Within r2SCAN, Na<sub>2</sub>PdO<sub>3</sub> [C2/m, #12] (temp. 600 K) is found to have a median free path (heat carriers) of 14 nm, a median speed (heat carriers) of 3.4 km/s and a median lifetime (heat carriers) of 4.0 ps. AgAlGeSe4 [I-4] was studied in r²SCAN and r²SCAN+rVV10 (remark: signs depend on the cell's orientation), where its Pockels coefficient (r41) equals 5.41 pm/V, its Pockels coefficient (r63) equals 3.79 pm/V, its Pockels coefficient (r51) equals -0.25 pm/V and its Pockels coefficient (r13) equals 0.20 pm/V. Within r²SCAN+rVV10, NiGa<sub>2</sub>Te<sub>4</sub> [P1, #1] is found to have a mean phonon frequency of 130 cm-1, a Debye temperature of the mean phonon frequency of 249 K, a widest phonon gap of 43 cm-1, a zero point energy of 24.1 meV/atom and an isochoric specific heat at 298 K of 0.237 J/(g K). Within r²SCAN+rVV10, Li2C6H4O8S2·2H2O [P-1] is found to have a nearest neighbours (H–O) of 0.98 Å, a nearest neighbours (H–C) of 1.08 Å, a nearest neighbours (C–O) of 1.36 Å, a nearest neighbours (C–C) of 1.39 Å, a nearest neighbours (O–S) of 1.45 Å and a nearest neighbours (Li–O) of 1.99 Å.